First-principles data

r2SCAN meta-GGA run on monoclinic gallia, nearest-neighbor Ga_i–Ca_Ga pair, charge +2, on the Ga site with 4 O at 1.84 to 1.87 Å and the Ga site with 6 O at 1.94 to 2.07 Å, atom: Ga with 4 O at 1.77 to 1.89 Å, part of the defect finished: ground-state Bader charge of Ga = 1.84 e
r2SCAN on r2SCAN+rVV10 geometries run on GaN(10-10) (clean surface), surface Ga atom (bonded to 3 N, and to Cl of the adsorbate; 0.1 Å below the adsorbate-free surface's top heavy atom) beside intact adsorbed SiMe3Cl, adsorbed at an areal density of 1.01/nm² (remark: at best metastable, as a reacted form is lower) finished: ground-state Bader charge of Ga = 1.57 e, Q_Bader of Ga (final state, incl. core-hole charge) = 1.86 e